With r2SCAN+rVV10, we obtain for ReTe$_{2}$ (rhenium ditelluride) (space group P$\bar{6}$m2) a formation energy from the elements of 0.2 eV/atom.

With r2SCAN+D3(BJ), we obtain for MgZnAl$_{4}$Se$_{8}$ (space group R3m) (remark: doubtful: it includes the strain energy of another functional's geometry) a formation energy from the elements of -1.0 eV/atom.

With rev-vdW-DF2, we obtain for ZnAs2F12 (space group P-1) a formation energy from the elements of -2.1 eV/atom.

Calculations on MgZnLa$_{2}$In$_{2}$ (space group Cmme) with PET-OMat-S (machine-learned potential) yield a formation energy from the elements of -0.4 eV/atom.

With RPA@r2SCAN, we obtain for Ti$_{4}$Pd$_{2}$Si$_{3}$Ge (space group Amm2) a formation energy from the elements of -0.7 eV/atom.

With DFT (PBEsol), we obtain for RbMnC$_{3}$N$_{3}$ (space group Fm$\bar{3}$m) a formation energy from the elements of -0.2 eV/atom.

With DFT (PBEsol), we obtain for Ag2SbAlTe4 (space group C2) (remark: doubtful: it relaxed to a cell whose proportions differ from the given one's by over 8%) a formation energy from the elements of -0.1 eV/atom.

With DFT (PBEsol), we obtain for KCoC$_{4}$O$_{4}$ (space group I$\bar{4}$) a formation energy from the elements of -0.8 eV/atom.

With DFT (r2SCAN), we obtain for Rh$_{2}$Al$_{3}$ (space group Fddd) a formation energy from the elements of -0.9 eV/atom.

With DFT (PBEsol), we obtain for Pt$_{7}$LiCu$_{4}$ (space group Pmm2) a formation energy from the elements of -0.2 eV/atom.

With DFT (PBEsol), we obtain for ThSF$_{2}$ (space group Pmmn) a formation energy from the elements of -3.4 eV/atom.

With RPA@r2SCAN, we obtain for ScAg2Zn (space group Fm-3m) (remark: doubtful: it includes the strain energy of another functional's geometry) a formation energy from the elements of -0.2 eV/atom.